Simulation summary

SevenNet-l3i5 (machine-learned potential) run on γ′-Ni3Al (Pm-3m), +2.4% biaxial strain in the (110) plane finished: volume = 11.6 Å³ per atom
MACE-MPA-0 (machine-learned potential) run on YInO3 (Pnma) finished: formation energy = -2.67 eV per atom